crystal	symmetry	functional	DOS near E_F (about ±0.2 eV) [states/eV per atom]	spin polarisation in the vicinity of the Fermi level [%]	largest local spin magnetic moment μ_spin [μB]
ZrVS₃Te	#156	r2SCAN+rVV10	0.525	71.84	1.402